## orthorhombic Y4AlZn5 (space group Amm2)
PET-MAD-S 1.6 (machine-learned potential) results
transverse speed of sound in a polycrystal: 2.500 km/s
elastic Debye temperature: 297.6 K

## Mg3BN3 (space group P4/mmm), Mn substituting for B, 1 in 8
PET-OMat-S (machine-learned potential) results
substitution energy: 3.2 eV

## rhombohedral Ba3W2O9 (space group R-3c), Gd atom occupying a Ba lattice site, substituted fraction x = 1/6
HSE06 results
remark: doubtful: it includes the strain energy of another functional's geometry
substitution energy: 1.5 eV

## RhNiCuGa (space group F-43m), (110) surface, 8.2 Å film
EV93 results
work function: 4.2 eV

## monoclinic Mg3Pt7 (space group C2/m)
SevenNet-0 (machine-learned potential) results
shear modulus (Hill average): 37.12 GPa
Young's modulus (Hill average): 103.7 GPa
Poisson's ratio (Hill average): 0.396
longitudinal speed of sound in a polycrystal: 3.769 km/s
transverse speed of sound in a polycrystal: 1.562 km/s
elastic Debye temperature: 210.1 K

## monoclinic Hf2ZrV2Se10 (space group C2/m), atomically thin sheet, 2-layer
BEEF-vdW results
work function: 5.8 eV

## orthorhombic PbZrO3 (space group Amm2)
r2SCAN results
calculated band gap: 3.1 eV

## hexagonal Fe3Al2Ge (10-10) (space group P63/mmc), slab thickness = 12.6 Å
r2SCAN results
surface energy: 1.8 J/m2

## trigonal RbK2Nb3O9 (space group P3m1)
CAM-B3LYP results
remark: doubtful: it includes the strain energy of another functional's geometry
energy of mixing from KNbO3 and RbNbO3 in the R3m structure: 2.737 meV/atom

## tetragonal Co2NiAl5 (1 0 0) (space group I4mm), slab thickness = 5.9 Å
HSE06 results
remark: doubtful: it includes the strain energy of another functional's geometry
surface energy: 1.5 J/m2

## tetragonal LaY4Ag (space group P4/mmm)
PBEsol results
density of states within about 0.2 eV of the Fermi level: 1.566 states/eV per atom
shear modulus (Hill average): 20.88 GPa
Young's modulus (Hill average): 54.20 GPa
elastic constant C11: 78.61 GPa
elastic constant C12: 19.52 GPa
elastic constant C13: 39.32 GPa

## monoclinic Ba2SiSe2S3 (space group Cm)
MVS results
remark: doubtful
electron effective mass: 0.61 m_e

## orthorhombic Ta7In (space group Cmmm)
HSE06 results
formation energy: 0.0 eV/atom

## NaLiB12C2 (space group Pm)
HSE06 results
calculated band gap: 2.4 eV

## Nb3GaC2 (space group P63/mmc), Sc substituting for Nb (3-fold site), 1 in 24
TM results
density of states within about 0.4 eV of the Fermi level: 0.332 states/eV per atom

## paraelectric BaAl2O4, H atom occupying an O lattice site (5-fold site), substituted fraction x = 1/24
r2SCAN+D3(BJ)-ATM results
substitution energy: 6.7 eV

## AgRhGeS4 (space group Imma), neutral S-on-Ge antisite, 28-atom cell
DD-r2SCANH results
calculated widest gap near the Fermi level: 1.033 eV
calculated gap between filled and empty levels: 1.033 eV

## trigonal TiMo3Si2C6 (space group P3m1), N atom occupying a C lattice site (site 5 of 6), substituted fraction x = 1/24
PBEsol results
remark: doubtful: the cells may differ in a second way, such as a distortion that only some of them made, so their differences needn't come from the stated change
density of states within about 0.4 eV of the Fermi level: 0.411 states/eV per atom

## CsK4CuO2Se (space group P4/mmm)
HSE06 results
calculated widest gap near the Fermi level: 2.569 eV
calculated gap between filled and empty levels: 2.569 eV

## monoclinic CsAg3Se2 (space group C2/m)
HSE06 results
mean distance from Cs to its 20 nearest neighbours: 4.143 Å

## rhombohedral In6GaPAs6 (space group R3m), neutral O interstitial, 42-site supercell
PBEsol results
calculated gap between filled and empty levels: 0.000 eV

## rhombohedral Cs4BeP2 (11-20) (space group R-3m), slab thickness = 6.0 Å
r2SCAN results
ionization potential: 1.5 eV

## tetragonal TaIr2 (0 0 1) (space group I41/amd), slab thickness = 12.0 Å
HSE03 results
work function: 5.0 eV

## Cd5HgTe6 (space group C2), (100) surface, 20.7 Å film
r2SCAN+D3(BJ) results
remark: doubtful: it includes the strain energy of another functional's geometry
surface energy: 0.4 J/m2